Relaxed structures from a DFT study of F on C's site next to a vacancy of Si in SiC (P63mc); 4H polytype, on the Si site with 4 C at 1.88 to 1.89 Å and the C site with 4 Si at 1.88 to 1.90 Å

They can include metastable forms, forms that only their symmetry keeps from distorting, and reference structures, such as a clean host or a free molecule. Many lattices were held, and may come from another functional. Learned potentials proposed many of the starting structures, and made any amorphous part.

A supercell with the defect (79 C, 1 F and 79 Si atoms, charge -3), relaxed in r2SCAN:
159
Lattice="-6.1558 10.6622 0 7.6948 -2.6655 -10.0772 -12.3116 -5.3311 0" pbc="T T T"
Si 1.554 -2.668 -10.067
Si -2.96 5.511 -9.956
C -4.56 2.696 -8.305
C -6.153 -5.322 -8.187
C -3.072 -5.325 -8.191
C -7.684 -2.662 -8.183
C -4.613 -2.669 -8.184
C -1.535 -2.662 -8.183
C 1.544 -2.654 -8.178
C 4.623 -2.645 -8.186
C -9.227 0.004 -8.189
C -6.142 0.002 -8.199
C -3.079 -0.001 -8.195
C -0.002 0.011 -8.19
C 3.073 0.012 -8.192
C -10.764 2.679 -8.187
C -7.682 2.671 -8.201
C 1.546 2.673 -8.185
C -6.149 5.332 -8.19
C 0.01 5.345 -8.182
C -3.058 5.396 -8.124
C -1.524 2.681 -7.977
Si -4.611 -6.213 -7.557
Si -6.151 -3.546 -7.553
Si 0.001 -3.548 -7.555
Si -7.688 -0.88 -7.562
Si -4.599 -0.886 -7.558
Si -1.538 -0.866 -7.566
Si 1.519 -0.869 -7.564
Si 4.609 -0.877 -7.567
Si -9.224 1.778 -7.564
Si -6.109 1.797 -7.613
Si -3.023 1.806 -7.602
Si -0.032 1.808 -7.57
Si 3.068 1.792 -7.563
Si -7.691 4.446 -7.555
Si -4.59 4.445 -7.586
Si 1.533 4.441 -7.561
Si 0.005 7.107 -7.562
Si -3.074 -3.55 -7.549
Si -1.517 4.411 -7.547
Si -3.075 7.146 -7.518
C -7.718 -6.227 -5.686
C -9.23 -3.554 -5.66
C -6.16 -3.561 -5.658
C -3.084 -3.562 -5.652
C -10.775 -0.887 -5.655
C -7.695 -0.887 -5.664
C -1.546 -0.884 -5.664
C 1.527 -0.892 -5.663
C -12.318 1.783 -5.668
C -9.233 1.777 -5.671
C -6.147 1.777 -5.698
C -3.114 1.758 -5.661
C -10.778 4.443 -5.669
C -7.708 4.444 -5.66
C -4.615 4.435 -5.681
C -6.164 7.106 -5.661
C -4.623 -0.914 -5.649
C 0.03 1.762 -5.639
C -1.539 4.48 -5.632
C -3.092 7.122 -5.639
Si -6.179 -5.35 -5.069
Si -1.544 2.663 -5.103
Si -7.694 -2.665 -5.039
Si -4.619 -2.695 -5.001
Si -1.549 -2.659 -5.028
Si -12.318 0.007 -5.029
Si -9.237 0.002 -5.036
Si -6.15 0 -5.043
Si -3.089 0.002 -5.036
Si -0.005 0.006 -5.031
Si 3.062 -0.005 -5.05
Si -10.776 2.664 -5.043
Si -7.687 2.663 -5.045
Si -4.614 2.656 -5.041
Si 1.536 2.66 -5.032
Si -9.252 5.33 -4.99
Si -6.158 5.321 -5.037
Si -3.08 5.332 -5.031
Si -4.633 7.999 -5.025
Si -1.549 7.993 -5.041
C -9.265 -5.344 -3.163
C -13.879 2.639 -3.159
C -10.787 2.652 -3.177
C -7.689 2.656 -3.173
C -1.546 2.66 -3.171
C -12.395 5.272 -3.225
C -6.173 5.317 -3.169
C -7.717 7.999 -3.157
C -10.769 -2.663 -3.141
C -7.696 -2.669 -3.149
C -4.633 -2.728 -3.088
C -12.311 -0.003 -3.141
C -9.232 0.001 -3.146
C -6.156 -0.013 -3.146
C -3.09 -0.013 -3.144
C -0.013 -0.009 -3.14
C -4.626 2.662 -3.148
C -9.276 5.315 -3.101
C -3.1 5.324 -3.143
C -4.641 7.988 -3.138
Si -7.728 -4.46 -2.55
Si -12.332 3.508 -2.553
Si -10.789 -4.445 -2.52
Si -12.32 -1.783 -2.526
Si -9.231 -1.774 -2.512
Si -6.142 -1.798 -2.502
Si -3.084 -1.794 -2.499
Si -13.864 0.868 -2.519
Si -10.772 0.891 -2.503
Si -7.692 0.896 -2.505
Si -4.619 0.888 -2.519
Si -1.546 0.89 -2.525
Si -15.408 3.539 -2.519
Si -9.241 3.53 -2.463
Si -3.083 3.545 -2.526
Si -6.172 3.557 -2.519
Si -7.708 6.22 -2.451
Si -4.648 6.204 -2.497
Si -6.18 8.873 -2.493
Si -10.903 6.085 -2.444
C -9.245 3.374 -0.691
C -12.319 3.498 -0.667
C -13.865 6.213 -0.662
C -7.498 6.348 -0.699
C -10.76 -4.426 -0.626
C -12.307 -1.786 -0.625
C -9.209 -1.777 -0.619
C -6.102 -1.82 -0.6
C -13.839 0.871 -0.624
C -10.785 0.851 -0.614
C -7.66 0.862 -0.613
C -4.609 0.898 -0.62
C -1.519 0.918 -0.624
C -15.385 3.548 -0.626
C -6.16 3.563 -0.628
C -3.074 3.551 -0.624
C -4.578 6.208 -0.608
C -6.13 8.935 -0.606
C -9.175 8.971 -0.613
Si -12.254 5.311 -0.207
F -10.17 6.649 -0.141
Si -12.295 -5.309 0.001
Si -13.844 -2.654 -0.002
Si -10.757 -2.658 -0.004
Si -7.675 -2.685 0.001
Si -15.379 -0.001 -0.001
Si -12.303 -0.012 -0.002
Si -9.221 0.009 0
Si -3.048 0.05 0
Si -13.842 2.651 -0.013
Si -10.729 2.669 -0.024
Si -7.739 2.702 -0.016
Si -4.636 2.684 -0.008
Si -15.384 5.328 -0.013
Si -6.195 5.363 -0.016
Si -7.657 7.973 -0.009
Si -4.62 7.989 -0.006
